DFT results

Compound; System; Theory; Remark; Result
CO on amorphous Si₃N₄ with fluorine at 4.3 per nm² and NH at 4.3 per nm²; 0.86 intact molecules per nm²; r2SCAN+rVV10; "one small patch, and a learned potential made the glass; the surface is metastable, as it has a lower form; at best metastable, as a reacted form is lower in r2SCAN+rVV10"; "surface deformation energy 0.00 eV; adsorbate strain energy (distortion/interaction analysis) 0.00 eV; adsorbate-surface interaction energy relative to the deformed fragments -0.25 eV; nonlocal dispersion contribution to the adsorption energy -0.13 eV; adsorption-induced change in zero-point energy 0.02 eV; maximum harmonic frequency of the adsorbate 2196 cm⁻¹"
acetic acid adsorbed on α-cristobalite SiO2(101) with 4.9 NH2 per nm²; 0.61 intact molecules per nm²; r2SCAN+rVV10; the surface is metastable, as it has a lower form; "surface deformation energy 0.12 eV; adsorbate strain energy (distortion/interaction analysis) 0.07 eV; adsorbate-surface interaction energy relative to the deformed fragments -0.98 eV; nonlocal dispersion contribution to the adsorption energy -0.21 eV"
NH₂/GaP(110) adsorption system with a bare substrate; 0.80 intact molecules per nm²; r2SCAN+rVV10; -; "surface deformation energy 1.07 eV; adsorbate strain energy (distortion/interaction analysis) 0.05 eV; adsorbate-surface interaction energy relative to the deformed fragments -2.88 eV; nonlocal dispersion contribution to the adsorption energy -0.10 eV; adsorption-induced change in zero-point energy 0.16 eV; maximum harmonic frequency of the adsorbate 3618 cm⁻¹"
SiMe3Cl adsorbed on bare WC(0001), ending in W; 1.14 intact molecules per nm²; r2SCAN+rVV10; at best metastable, as a reacted form is lower in r2SCAN+rVV10; "surface deformation energy 0.04 eV; adsorbate strain energy (distortion/interaction analysis) 0.06 eV; adsorbate-surface interaction energy relative to the deformed fragments -0.84 eV; nonlocal dispersion contribution to the adsorption energy -0.47 eV"
Pt(MeCp)Me3 adsorbed on θ-TaN(0001), with a full layer of NH in the places of the next N; 1.12 intact molecules per nm²; r2SCAN+rVV10; an idealized termination; "surface deformation energy 0.02 eV; adsorbate strain energy (distortion/interaction analysis) 0.00 eV; adsorbate-surface interaction energy relative to the deformed fragments -0.74 eV; nonlocal dispersion contribution to the adsorption energy -0.59 eV"
SiMe3(NHSiMe3) adsorbed on Ge(100)-(2×1), with one OH and one H on each dimer, and every OH on the same side of the row; 0.78 intact molecules per nm²; r2SCAN+rVV10; -; "surface deformation energy 0.07 eV; adsorbate strain energy (distortion/interaction analysis) 0.06 eV; adsorbate-surface interaction energy relative to the deformed fragments -1.04 eV; nonlocal dispersion contribution to the adsorption energy -0.47 eV"
SiMe4 adsorbed on bare Cu(100); 0.99 intact molecules per nm²; r2SCAN+rVV10; -; "surface deformation energy 0.00 eV; adsorbate strain energy (distortion/interaction analysis) 0.01 eV; adsorbate-surface interaction energy relative to the deformed fragments -0.51 eV; nonlocal dispersion contribution to the adsorption energy -0.34 eV"
hexafluoroacetylacetone (enol) adsorbed on fluorinated rutile TiO2(110), with 5.2 terminal F and 5.2 bridging F per nm²; 0.87 intact molecules per nm²; r2SCAN+rVV10; the surface is metastable, as it has a lower form; "surface deformation energy 0.01 eV; adsorbate strain energy (distortion/interaction analysis) 0.01 eV; adsorbate-surface interaction energy relative to the deformed fragments -0.61 eV; nonlocal dispersion contribution to the adsorption energy -0.46 eV"
CF₂ on AlN(0001) covered by F at three-quarters of a monolayer, counted per top Al atom; 1.00 intact molecules per nm²; r2SCAN+rVV10; "the slab has an unscreened polarization field; at best metastable, as a reacted form is lower in r2SCAN+rVV10; a bond of the surface opens"; "surface deformation energy 0.48 eV; adsorbate strain energy (distortion/interaction analysis) 0.12 eV; adsorbate-surface interaction energy relative to the deformed fragments -2.38 eV; nonlocal dispersion contribution to the adsorption energy -0.17 eV; adsorption-induced change in zero-point energy 0.10 eV; maximum harmonic frequency of the adsorbate 1390 cm⁻¹"
TDMAZ precursor adsorbed on clean Al(111); 0.91 intact molecules per nm²; r2SCAN+rVV10; -; "surface deformation energy 0.60 eV; adsorbate strain energy (distortion/interaction analysis) 2.86 eV; adsorbate-surface interaction energy relative to the deformed fragments -5.38 eV; nonlocal dispersion contribution to the adsorption energy -0.88 eV"
CH4 adsorbed on bare tetragonal SrTiO3(001), TiO2-ended; coverage 0.83 per nm², intact; r2SCAN+rVV10; the real surface's reconstruction is left out; "surface deformation energy 0.01 eV; adsorbate strain energy (distortion/interaction analysis) 0.01 eV; adsorbate-surface interaction energy relative to the deformed fragments -0.28 eV; nonlocal dispersion contribution to the adsorption energy -0.12 eV; adsorption-induced change in zero-point energy 0.04 eV; maximum harmonic frequency of the adsorbate 3161 cm⁻¹"
SiH3(NMe2) adsorbed on hydroxylated monoclinic ZrO2(-111), with 2.3 terminal OH, 2.3 bridging OH and 2.3 H2O per nm²; 0.75 intact molecules per nm²; r2SCAN+rVV10; -; "surface deformation energy 2.16 eV; adsorbate strain energy (distortion/interaction analysis) 2.73 eV; adsorbate-surface interaction energy relative to the deformed fragments -5.92 eV; nonlocal dispersion contribution to the adsorption energy -0.53 eV"
Zr(NEtMe)4 adsorbed on bare InP(110); coverage 0.51 per nm², intact; r2SCAN+rVV10; -; "surface deformation energy 0.49 eV; adsorbate strain energy (distortion/interaction analysis) 1.37 eV; adsorbate-surface interaction energy relative to the deformed fragments -4.02 eV; nonlocal dispersion contribution to the adsorption energy -1.01 eV"
O₂ on bare (unpassivated) zincblende ZnS(110); 0.82 intact molecules per nm²; r2SCAN+rVV10; -; "surface deformation energy 0.01 eV; adsorbate strain energy (distortion/interaction analysis) 0.00 eV; adsorbate-surface interaction energy relative to the deformed fragments -0.21 eV; nonlocal dispersion contribution to the adsorption energy -0.10 eV; adsorption-induced change in zero-point energy 0.02 eV; maximum harmonic frequency of the adsorbate 1604 cm⁻¹"
TaCl₅ on a free-standing WSe₂ monolayer; 0.66 intact molecules per nm²; r2SCAN+rVV10; -; "surface deformation energy 0.00 eV; adsorbate strain energy (distortion/interaction analysis) 0.11 eV; adsorbate-surface interaction energy relative to the deformed fragments -0.58 eV; nonlocal dispersion contribution to the adsorption energy -0.43 eV; adsorption-induced change in zero-point energy 0.01 eV; maximum harmonic frequency of the adsorbate 424 cm⁻¹"
NH₂ adsorbed on H-terminated diamond(111) (one H per surface C); 1.14 intact molecules per nm²; r2SCAN+rVV10; at best metastable, as a reacted form is lower in r2SCAN+rVV10; "surface deformation energy 0.00 eV; adsorbate strain energy (distortion/interaction analysis) 0.00 eV; adsorbate-surface interaction energy relative to the deformed fragments -0.19 eV; nonlocal dispersion contribution to the adsorption energy -0.09 eV; adsorption-induced change in zero-point energy 0.05 eV; maximum harmonic frequency of the adsorbate 3444 cm⁻¹"
Ru(EtCp)2 adsorbed on bare monoclinic HfO2(001); coverage 0.95 per nm², intact; r2SCAN+rVV10; "partly dissociated, with a bond stretched by over 18%; the surface is metastable, as it has a lower form; a bond of the surface opens"; "surface deformation energy 1.41 eV; adsorbate strain energy (distortion/interaction analysis) 3.30 eV; adsorbate-surface interaction energy relative to the deformed fragments -6.02 eV; nonlocal dispersion contribution to the adsorption energy -1.00 eV"